Simulation summary

monoclinic AlGaO₃ | DFT (PBE) | average distance from Ga to its 4 nearest neighbors: 1.990 Å | average distance from Al to its 4 nearest neighbors: 1.787 Å
Ga₄Te₂SeS (Cm) | r2SCAN+D3(BJ) | average distance from Ga to its 4 nearest neighbors: 2.508 Å
In5AlGa2Te8 (C2) | r2SCAN meta-GGA | average distance from Ga to its 4 nearest neighbors: 2.668 Å | average distance from Al to its 4 nearest neighbors: 2.981 Å
In₂GaAlN₄ (indium gallium aluminum nitride) (Pm) | DFT (PBEsol) | average distance from Ga to its 4 nearest neighbors: 1.958 Å | average distance from In to its 4 nearest neighbors: 2.144 Å
monoclinic Ga₂O₃ | DFT (PBE) | average distance from Ga to its 4 nearest neighbors: 1.930 Å
Ga₂AlAsSb₂ (Cm) | DFT (PBE) | average distance from Ga to its 4 nearest neighbors: 2.616 Å
BaSrGa8 (C2/m) | DFT (PBE) | average distance from Ga to its 4 nearest neighbors: 2.677 Å
InGa₂Al₂P₅ (indium gallium aluminum phosphide) (Pm) | DFT (PBEsol) | average distance from Ga to its 4 nearest neighbors: 2.368 Å | average distance from In to its 4 nearest neighbors: 2.497 Å
In₂GaAl₃P₆ (indium gallium aluminum phosphide) (Cm) | DFT (PBEsol) | average distance from Ga to its 4 nearest neighbors: 2.352 Å | average distance from In to its 4 nearest neighbors: 2.514 Å
Al₅Ga₃P₇Sb (Cm) | DFT (PBE) | average distance from Ga to its 4 nearest neighbors: 2.420 Å | average distance from Al to its 4 nearest neighbors: 2.428 Å
InGa₃PAs₂Sb (Pmm2) | DFT (PBEsol) | average distance from Ga to its 4 nearest neighbors: 2.502 Å
In₃AlGa₂S₂Se₄ (Cm) | PBE+D3(BJ) | average distance from Ga to its 4 nearest neighbors: 2.502 Å | average distance from Al to its 4 nearest neighbors: 2.515 Å
AlGa₃C₂O₂ (Pm) | PBE+D3(BJ) | average distance from Ga to its 4 nearest neighbors: 2.031 Å | average distance from Al to its 4 nearest neighbors: 1.928 Å
In2AlGaS2Se2 (Pm) | PBE+D3(BJ) | average distance from Ga to its 4 nearest neighbors: 2.513 Å | average distance from Al to its 4 nearest neighbors: 2.434 Å
InGa3P3As (Amm2) | DFT (PBE) | average distance from Ga to its 4 nearest neighbors: 2.434 Å
InGaAlAsSb₂ (Cm) | DFT (PBE) | average distance from Ga to its 4 nearest neighbors: 2.632 Å | average distance from In to its 4 nearest neighbors: 2.770 Å